| Formula | Case | Method | Remark | Result |
|---|---|---|---|---|
| shorted metal-ferroelectric-metal structure of Pca2_1 Hf<sub>0.5</sub>Zr<sub>0.5</sub>O<sub>2</sub>(001) with Ti-terminated TiN(111) as top and bottom electrodes | 8 cation planes thick, ordered alloy, rock-salt TiN strained to fit the film, abrupt single-domain model, polarization counted from cubic fluorite, polarized from bottom to top, with one O vacancy between cation planes 4 and 5 from the bottom, on a site that is threefold in the bulk, one per 79 Å², neutral cell | r²SCAN+rVV10 | not checked against measurements; the film became distorted at an interface | vacancy formation energy (relative to O2 at 0 K, uncorrected) 6.90 eV; number of electrons that the defect gives the bottom electrode's own atoms (Bader) -0.01; number of electrons that the defect gives the top electrode's own atoms (Bader) 0.00 |
| shorted Hf<sub>0.5</sub>Zr<sub>0.5</sub>O<sub>2</sub>-based FeCAP (Pca21 phase, (111) orientation) with Rh(111) electrodes | 8 cation layers thick, ordered alloy, fcc Rh strained to match the film, abrupt interfaces, single domain, polarization relative to cubic fluorite | RPBE on r²SCAN+rVV10 geometries | the same calculation in HSE06 missed its lab check | electron barrier (interface that the polarization points away from) 1.86 eV; electron barrier (interface that the polarization points toward) 1.96 eV; hole barrier (interface that the polarization points away from) 2.28 eV; hole barrier (interface that the polarization points toward) 2.18 eV |